Calculated properties

Crystal & Symmetry & Case & Theory & Remark & Result & measured \\
\hline
silver gallium telluride (AgGaTe$_{2}$) & I-42d & Lu-on-Ag substitution, 1 out of 8 & r²SCAN+SOC & doubtful & substitution energy E$_{sub}$ -0.4 eV & - \\
TiVZn$_{4}$ (110) & P4/mmm & film thickness 7.7 Å & DFT-r2SCAN & doubtful & surface energy σ 1.4 J/m^2 & - \\
Fe3Co2Ni5 & P3m1 & - & EAM (force field) & - & elastic modulus C$_{44}$ 44.43 GPa; Hill-averaged Poisson ratio 0.337 & - \\
W$_{4}$Mo$_{3}$C$_{7}$ & P-6m2 & - & DFT-r2SCAN & - & formation energy per atom -0.2 eV atom⁻¹ & - \\
ordered LaIn$_{0.5}$Ga$_{0.5}$ (110) & Fm-3m & film thickness 8.1 Å & HSE12 & doubtful: it includes the strain energy of another functional's geometry & surface energy σ 1.0 J/m^2 & - \\
barium chromate (BaCrO$_{4}$) & Cmcm & (100) slab, film thickness 7.7 Å & DFT-r2SCAN & - & electron affinity 4.5 eV & - \\
ordered FrBr$_{0.2}$Cl$_{0.2}$I$_{0.6}$ & Cm & - & DFT-HSE06 & - & average nearest-neighbor distance around Br (CN = 6) 3.788 Å; average nearest-neighbor distance around Cl (CN = 6) 3.701 Å & - \\
Ba$_{3}$Nb$_{2}$SnO$_{9}$ & P-3m1 & - & DFT-r2SCAN & - & DOS within ~0.4 eV of E$_{F}$ 0.291 states/eV per atom; ΔE$_{mix}$ vs. Pm-3m BaSnO$_{3}$ and Pm-3m BaNbO$_{3}$ 42.30 meV/atom & - \\
TiTaFeCo (110) & F-43m & film thickness 4.2 Å & PBEsol+SOC & - & magnetization M 0.0 μB/atom & - \\
hafnium trisulfide (HfS$_{3}$) & P2$_{1}$/m & Bi-on-S substitution (site 3 of 3), 1 out of 24 & HSE06+D3(BJ) & doubtful & computed largest energy gap near the Fermi level 0.494 eV & undoped HfS3 (ZrSe3 type, P21/m): optical gap 2.8 eV (optical absorption) \\
Ta$_{5}$C$_{2}$N$_{3}$ & Cm & neutral missing C atom (site 1 of 2), 30-atom supercell & DFT-PBEsol & - & DOS within ~0.4 eV of E$_{F}$ 0.409 states/eV per atom & - \\
CZTSe (Cu$_{2}$ZnSnSe$_{4}$) & I-42m & - & HISS & - & computed electronic gap between occupied and empty levels 1.020 eV & - \\
Mg3La4Y & P4/mmm & Lu substituting for Y, 1 in 4 & DFT-PBEsol & - & substitution energy E$_{sub}$ 0.1 eV & - \\
Ni$_{6}$SiSb & P4/mmm & Ge-on-Sb substitution, 1 out of 4 & DFT-r2SCAN & - & substitution energy E$_{sub}$ -0.7 eV & - \\
Sr$_{2}$Ga$_{3}$ & Cmcm & - & SG4 & - & volume per atom 27 Å^3/atom & - \\
ordered Hg$_{0.75}$Cd$_{0.25}$Te & Pc & - & BEEF-vdW & - & formation energy per atom -0.1 eV atom⁻¹ & - \\
AlSb & F-43m & Hf substituting for Al, 1 in 27 & mTASK & - & total spin moment m$_{s}$ of the cell 0.975 μ_B; highest spin moment of any atom 0.722 μ_B & - \\
SrMg$_{2}$F$_{6}$ & P-31m & - & DFT-r2SCAN & doubtful: it includes the strain energy of another functional's geometry & formation energy per atom -4.0 eV atom⁻¹ & - \\
La$_{3}$O$_{4}$At & P4/mmm & Lu-on-La substitution (4-fold site), 1 out of 12 & DFT-HSE06 & - & computed largest energy gap near the Fermi level 3.623 eV; computed electronic gap between occupied and empty levels 3.623 eV & - \\
HfTiBi & Pnma & - & AM05 & - & DOS within ~0.4 eV of E$_{F}$ 0.833 states/eV per atom & - \\
Ba$_{2}$InO$_{3}$Br (100) & P4/nmm & film thickness 10.6 Å & DFT (LDA) & - & computed VBM–CBM gap 1.4 eV & - \\
ordered Ga$_{0.75}$Al$_{0.25}$P$_{0.75}$As$_{0.25}$ & Pmm2 & Ge-on-Ga substitution (site 3 of 3), 1 out of 12 & DFT-PBEsol & - & computed largest energy gap near the Fermi level 0.940 eV; computed electronic gap between occupied and empty levels 0.000 eV & - \\
MgPt$_{2}$Al (100) & I4/mmm & film thickness 4.1 Å & DFT-r2SCAN & - & average nearest-neighbor distance 2.556 Å; film thickness t from the outermost nuclear positions 2.712 Å; shortest interatomic distance 2.514 Å & - \\
VTe$_{2}$H & R3m & sheet, 3 layers thick & rVV10 & - & conduction-band effective mass 0.69 m₀ & - \\
NaTe & Pbam & - & PET-OMat-S+D3(BJ) (machine-learned potential) & - & volume per atom 27 Å^3/atom & - \\
PdAu$_{4}$Ag$_{4}$ & I4/mmm & - & vdW-DF3-opt1 & - & DOS within ~0.4 eV of E$_{F}$ 0.256 states/eV per atom & - \\
ordered In$_{0.25}$Ga$_{0.5}$Al$_{0.25}$As & I-4 & neutral In self-interstitial, 40-atom supercell & DFT-HSE06 & - & computed largest energy gap near the Fermi level 1.026 eV; computed electronic gap between occupied and empty levels 0.000 eV & - \\
AlBAs$_{2}$ (100) & P-4m2 & film thickness 9.1 Å & DFT-HSE06 & - & computed direct band gap 1.079 eV & - \\
PuIr$_{3}$B$_{2}$ & P6/mmm & Pd-on-Ir substitution, 1 out of 18 & DFT (LDA) & - & DOS within ~0.4 eV of E$_{F}$ 1.189 states/eV per atom; electron spin polarization in an energy window around E$_{F}$ 74.14 %; total spin moment m$_{s}$ of the cell 30 μ_B; highest spin moment of any atom 4.768 μ_B & - \\
ordered Hf$_{0.25}$Zr$_{0.75}$Bi & Pmmn & neutral Zr antisite on the Hf site, 32-atom simulation cell, with respect to the elemental phases & r²SCAN+SOC & doubtful: it includes the strain energy of another functional's geometry & formation energy E$_{f}$ -0.4 eV & - \\
HfCo$_{6}$Zn$_{5}$ & - & (010) film, roughly 12 Å in thickness, corresponding to a {110} face of the cubic parent & DFT-r2SCAN & doubtful: a missing or small moment may come from starting with too little spin, or none & workfunction 4.7 eV & - \\
ordered TiAgCuAl$_{0.25}$Ga$_{0.75}$ & P-43m & - & DFT-PBEsol & - & DOS within ~0.4 eV of E$_{F}$ 0.566 states/eV per atom; ΔE$_{mix}$ vs. F-43m TiAgCuAl and F-43m TiAgCuGa 0.025 meV/atom & - \\